optB88-vdW gives Mg3Y3LuCo2 (Pm) (remark: doubtful: it includes the strain energy of another functional's geometry) a ΔH_mix relative to Mg3Y4Co2 (P2/m) and Mg3Lu4Co2 (P2/m) of -1.782 meV atom⁻¹.